First-principles data

Ga₂PdLi [Fm3̄m, no. 225] was studied in DFT (r2SCAN), where its real permittivity ε′ at 633 nm equals -2.2 and its imaginary dielectric function ε2(633 nm) equals 15.

HoB₂C₂ [P4/mbm, no. 127] was studied in DFT (r2SCAN), where its real permittivity ε′ at 633 nm equals 0.35 and its imaginary dielectric function ε2(633 nm) equals 6.5.

PtTiZr₂ [P4/mmm, no. 123] was studied in DFT (r2SCAN), where its real permittivity ε′ at 633 nm equals -9.0 and its imaginary dielectric function ε2(633 nm) equals 23.

Zr2Zn2InGa [P-6m2] was studied in DFT (r2SCAN), where its real permittivity ε′ at 633 nm equals 4.0 and its imaginary dielectric function ε2(633 nm) equals 19.

Within DFT (r2SCAN), Ta4Ir5Ga [Pmmm] is found to have a real permittivity ε′ at 633 nm of 12 and an imaginary dielectric function ε2(633 nm) of 19.

Within DFT (r2SCAN), AlGa₂ [P4/mmm, no. 123] is found to have a real permittivity ε′ at 633 nm of -37 and an imaginary dielectric function ε2(633 nm) of 20.

ordered SrMg₀.₅Zn₀.₅Pd [Ibam, no. 72] was studied in DFT (r2SCAN), where its real permittivity ε′ at 633 nm equals -10 and its imaginary dielectric function ε2(633 nm) equals 10.

ScHf2NbN4 [P2/m] was studied in DFT (r2SCAN), where its real permittivity ε′ at 633 nm equals -15 and its imaginary dielectric function ε2(633 nm) equals 7.5.

Ru₂HoSi₂ [I4/mmm, no. 139] was studied in DFT (r2SCAN), where its real permittivity ε′ at 633 nm equals 5.9 and its imaginary dielectric function ε2(633 nm) equals 15.

Within DFT (r2SCAN), Ti2VAg [P4/mmm] is found to have a real permittivity ε′ at 633 nm of 3.4 and an imaginary dielectric function ε2(633 nm) of 23.

Nb₅P₄ [I4/m, no. 87] was studied in DFT (r2SCAN), where its real permittivity ε′ at 633 nm equals 0.29 and its imaginary dielectric function ε2(633 nm) equals 18.

Within DFT (r2SCAN), Fe₅Ca₂B₄ [Fmmm, no. 69] is found to have a real permittivity ε′ at 633 nm of 5.6 and an imaginary dielectric function ε2(633 nm) of 15.

Within DFT (r2SCAN), ZnRh₂Ti [P4/mmm, no. 123] is found to have a real permittivity ε′ at 633 nm of 7.2 and an imaginary dielectric function ε2(633 nm) of 25.

Zn₃HfSc₂ [P4/mmm, no. 123] was studied in DFT (r2SCAN), where its real permittivity ε′ at 633 nm equals 2.9 and its imaginary dielectric function ε2(633 nm) equals 21.

GaPtMn [P6̄2m, no. 189] was studied in DFT (r2SCAN), where its real permittivity ε′ at 633 nm equals 3.8 and its imaginary dielectric function ε2(633 nm) equals 16.

Zr₃C₂N [C2/c, no. 15] was studied in DFT (r2SCAN), where its real permittivity ε′ at 633 nm equals 3.8 and its imaginary dielectric function ε2(633 nm) equals 5.0.

Within DFT (r2SCAN), AuAgPd₄ [Cmmm, no. 65] is found to have a real permittivity ε′ at 633 nm of -11 and an imaginary dielectric function ε2(633 nm) of 17.

YScCu4 [F-43m] was studied in DFT (r2SCAN), where its real permittivity ε′ at 633 nm equals -2.5 and its imaginary dielectric function ε2(633 nm) equals 13.

Sc₂ON [C2/c, no. 15] was studied in DFT (r2SCAN), where its real permittivity ε′ at 633 nm equals -4.7 and its imaginary dielectric function ε2(633 nm) equals 1.2.

Pd₃MgB [C2, no. 5] was studied in DFT (r2SCAN), where its real permittivity ε′ at 633 nm equals -4.8 and its imaginary dielectric function ε2(633 nm) equals 19.

Within DFT (r2SCAN), MgZr2Al [P4/mmm] is found to have a real permittivity ε′ at 633 nm of -0.82 and an imaginary dielectric function ε2(633 nm) of 17.

Within DFT (r2SCAN), HfTi4Ta3N8 [R-3m] is found to have a real permittivity ε′ at 633 nm of -18 and an imaginary dielectric function ε2(633 nm) of 3.9.

Ca2MgPd2 [Immm] was studied in DFT (r2SCAN), where its real permittivity ε′ at 633 nm equals -7.4 and its imaginary dielectric function ε2(633 nm) equals 8.6.

Within DFT (r2SCAN), Co₅Sc₂B₄ [Fmmm, no. 69] is found to have a real permittivity ε′ at 633 nm of -2.2 and an imaginary dielectric function ε2(633 nm) of 18.

IrMo₂Ta₃ [P4/mmm, no. 123] was studied in DFT (r2SCAN), where its real permittivity ε′ at 633 nm equals -4.2 and its imaginary dielectric function ε2(633 nm) equals 36.

Within DFT (r2SCAN), SnGaPd₆Sr₂ [C2/m, no. 12] is found to have a real permittivity ε′ at 633 nm of 1.7 and an imaginary dielectric function ε2(633 nm) of 17.

Within DFT (r2SCAN), ZnRuHf₆ [I4/mmm, no. 139] is found to have a real permittivity ε′ at 633 nm of -0.44 and an imaginary dielectric function ε2(633 nm) of 25.

LaCaSi₄ [I4̄m2, no. 119] was studied in DFT (r2SCAN), where its real permittivity ε′ at 633 nm equals -0.85 and its imaginary dielectric function ε2(633 nm) equals 18.

La2GeBi [Cmcm] was studied in r2SCAN+rVV10, where its real permittivity ε′ at 633 nm equals 7.5 and its imaginary dielectric function ε2(633 nm) equals 14.

Sn₂ZnIr₂ [Immm, no. 71] was studied in DFT (r2SCAN), where its real permittivity ε′ at 633 nm equals -2.9 and its imaginary dielectric function ε2(633 nm) equals 10.

Within DFT (r2SCAN), Co₃Ta [R3̄m, no. 166] is found to have a real permittivity ε′ at 633 nm of 18 and an imaginary dielectric function ε2(633 nm) of 33.

Within DFT (r2SCAN), Th₃YP₄ [Pm3̄m, no. 221] is found to have a real permittivity ε′ at 633 nm of 5.0 and an imaginary dielectric function ε2(633 nm) of 2.9.